{"compound": "NiRuNbSi2", "space_group": "I-4m2", "method": "PET-OMat-S (machine-learned potential)", "bulk elastic modulus [GPa]": 189}
{"compound": "HfIrSi2", "space_group": "Pmn21", "method": "PET-MAD-S 1.6 (machine-learned potential)", "bulk elastic modulus [GPa]": 171}
{"compound": "Ta2RuAlPb4O12", "space_group": "I4/mmm", "method": "MACE-MPA-0 (machine-learned potential)", "bulk elastic modulus [GPa]": 170}
{"compound": "hexagonal diamond Sn", "space_group": "P63/mmc", "method": "PET-OMAD-S (machine-learned potential)", "bulk elastic modulus [GPa]": 41, "experiment": "Sn (I41/amd): bulk modulus = 56.82 GPa (diamond anvil XRD)"}
{"compound": "YGa2InN4", "space_group": "P-42m", "method": "SevenNet-0 (machine-learned potential)", "bulk elastic modulus [GPa]": 124}
{"compound": "TaTiSi", "space_group": "Ima2", "method": "MACE-MPA-0 (machine-learned potential)", "bulk elastic modulus [GPa]": 177}
{"compound": "chalcopyrite InLiTe2", "method": "GGA-PBEsol", "bulk elastic modulus [GPa]": 26}
{"compound": "4H-Ge", "system": "relaxed from P63/mmc", "method": "DFT-LDA", "bulk elastic modulus [GPa]": 74, "experiment": "Ge (Fd-3m): bulk modulus = 77.8 GPa (single crystal, 298 K, from single-crystal stiffnesses)"}